crystal	symmetry	functional	remark	calculated bandgap energy [eV]
Li4PmHo3Se8	R-3m	r²SCAN	4f levels left out	1.92